Simulation summary

Within GLLB-SC, W2SSeTe2 [P3m1] (+3% biaxial strain in the (0001) plane, other dimensions held) (remark: doubtful: the gap is so narrow that the bands may be inverted) is found to have a hole mass (harmonic mean over directions) of 0.743 m_e.

Within PET-OMAD-S (machine-learned potential), Ti3N2O3 [Cm] (-1% biaxial strain in the (010) plane) is found to have a volume of 11.1 Å³/atom.

Within DFT (LDA), AuInO2 [P4/mmm] is found to have a formation energy of -0.37 eV/atom.

ZrTiSiGe [Pm] (at p = 6 GPa) was studied in MACE-MPA-0 (machine-learned potential), where its volume equals 16.3 Å³/atom.

V6FeGe [Pm-3] was studied in MACE-MPA-0 (machine-learned potential), where its bulk modulus equals 159 GPa.

Within PBE0@PBE, Ga2SeS [R3m] (under +2.25% shear between [1-100] and [0001]) is found to have a computed band gap of 2.51 eV.

Within DFT-PBEsol, YbMg2Sb2 [P-3m1] (+0.75% biaxial strain in the (0001) plane) (remark: 4f levels left out) is found to have an energy relative to the unstrained cell of 0.944 meV/atom and a mean in-plane stress, positive in tension of 0.736 GPa.

Within HSE03, wurtzite magnesium oxide is found to have a computed band gap of 4.83 eV. Experiment gives MgO (rock-salt, Fm-3m) a band gap of 8.0 eV (approximate value).

LiFe2ZnAs2 [Pmma] (biaxially strained by -1% in the (001) plane) was studied in DFT-PBEsol, where its lattice constant a equals 5.379 Å, its lattice constant b equals 5.378 Å, its lattice constant c equals 5.714 Å, its density equals 6.708 g/cm³, its mean distance to the nearest neighbour equals 2.398 Å and its shortest distance from As to its first shell of neighbours equals 2.325 Å.

Mg5ZnO6 [P31m] (at p = 15 GPa) was studied in DFT-PBEsol, where its change in volume equals -14.48 %.

Mg2Zn3O5 [R3m] (-3% biaxial strain in the (10-10) plane) was studied in rigid-ion Morse (force field), where its volume equals 11.5 Å³/atom.

4H-silicon carbide (under +3.6% shear between [11-20] and [1-100]) was studied in DFT-PBEsol, where its mean distance to the nearest neighbour equals 1.875 Å, its shortest distance from C to its first shell of neighbours equals 1.874 Å and its longest distance from C to its first shell of neighbours equals 1.899 Å.

HfTaC2 [P2/m] was studied in vdW-DF, where its density of states within about 0.4 eV of the Fermi level equals 0.263 states/eV per atom.

SnPbO3 [Amm2] (using the SnGeO3 cell parameters) was studied in MACE-MPA-0 (machine-learned potential) (remark: without LO-TO splitting), where its highest zone-center phonon equals 732 cm-1.

Within GFN1-xTB (tight binding), zinc-blende SiGe (+1% biaxial strain parallel to (001), zero out-of-plane strain) is found to have an energy relative to the unstrained cell of 2.428 meV/atom and a mean in-plane stress, positive in tension of 1.617 GPa.

Within TPSS, CaAl2Ge2 [P-3m1] is found to have a density of states within about 0.2 eV of the Fermi level of 0.115 states/eV per atom.

corundum-type In2O3 [R-3c] was studied in DFT-HSE06, where its computed smallest direct gap equals 2.474 eV. When In2O3 (Ia-3) is measured, the band gap is 2.61 eV.

Within DFT-PBEsol, In2GaP3 [P3m1] is found to have a hole mass (harmonic mean over directions) of 0.141 m_e.

Within optB88-vdW, CsLaCl4 [R-3m] (using the CsLuCl4 cell parameters) is found to have a computed band gap of 4.26 eV.

hexagonal lanthanum oxide (+2% [0001] uniaxial strain, lateral dimensions fixed) was studied in DFT-PBE, where its static dielectric constant equals 34.2. Experiment gives unstrained La2O3 (hexagonal, P-3m1) a static permittivity of 30.

Si2CGe [P-6m2] (at p = 4 GPa) was studied in DFT-HSE06, where its computed band gap equals 0.00 eV.

PtNi4 [R-3m] (-1% biaxial strain in the (0001) plane) was studied in DFT-PBE (remark: doubtful), where its energy relative to the unstrained cell equals 3.428 meV/atom.

K2NaCl3 [P-3m1] (biaxially strained by +2.4% in the (0001) plane) was studied in HSE06@PBE, where its computed smallest direct gap equals 6.099 eV.

Within RPBE, WPt3 [I4/mmm] is found to have a density of states within about 0.2 eV of the Fermi level of 0.710 states/eV per atom and a mean Fermi velocity of 4.104 10⁵ m/s.

rosiaite-type strontium metaantimonate was studied in DFT-PBE, where its electron effective mass equals 0.41 m_e.

Within DFT-PBEsol, Cu2ZnSnO4 [P-3m1] is found to have a volume of 13.1 Å³/atom.

Within DFT-r2SCAN, TiSiO4 [P2] (+2.25% uniaxial strain along [010]) is found to have a longest distance from Ti to its first shell of neighbours of 1.821 Å.

Within rev-vdW-DF2, InPS3 [Immm] (remark: doubtful: it includes the strain energy of another functional's geometry) is found to have a formation energy of -0.35 eV/atom.

Within CHGNet 0.3.0 (machine-learned potential), NiAlF5 [C2/m] (biaxially strained by -1.6% in the (001) plane) is found to have a volume of 11.4 Å³/atom.

Within r2SCAN+D4, α-lanthanum dicarbide (at p = 6 GPa) is found to have a density of states within about 0.2 eV of the Fermi level of 0.305 states/eV per atom and a mean Fermi velocity of 7.913 10⁵ m/s.

Within DFT-r2SCAN, Ta2WCN2 [Pm] (+3.6% [001] uniaxial strain, lateral dimensions fixed) is found to have a mean distance to the nearest neighbour of 2.102 Å, a shortest distance from W to its first shell of neighbours of 2.159 Å and a longest distance from W to its first shell of neighbours of 2.179 Å.

Within LAK, ZrSi5Ge5C [Cm] is found to have a computed band gap of 0.26 eV.